Calculated properties

Formula  Space group  Functional  Theoretical electronic band gap [eV]
Li2MnGe3O8  R-3m  r²SCAN+U  1.85